formula & space group & case & method & result \\
\hline
ordered Si$_{2.5}$Ge$_{1.5}$C & C2 & neutral Ge-on-Si antisite ($\mathrm{Ge_{Si}}$) (site 2 of 3), pure-element reservoirs, 30-atom supercell & GGA-PBE & defect formation energy 0.05 eV \\
IrAuIn4 & R-3m & - & PET-MAD-S 1.6 (machine-learned potential) & shear modulus (VRH average) 21.43 GPa; Young's modulus E in the Hill approximation 59.37 GPa; C11 117.2 GPa; C12 71.34 GPa; C13 70.48 GPa; C33 118.2 GPa \\
WRu3 & P63/mmc & - & rVV10 & N(E) within ~0.2 eV of E$_{F}$ 1.033 states/eV per atom \\
glaserite-type K$_{1.5}$Na$_{0.5}$CrO$_{4}$ & - & Sr-for-K substitution ($\mathrm{Sr_{K}}$) (14-fold site), 1/6 substitution & GGA-PBE & net magnetic moment of the simulation cell (spin only) 1 μB; largest single-site spin moment (m$_{max}$) 0.494 μB \\